We ran GFN1-xTB (tight binding) on InGa$_2$As$_3$ in P3m1, trigonal (biaxial ε$_∥$ = -0.8%, (10-10) plane) and found that its cell volume per atom is 24.3 Å3/atom.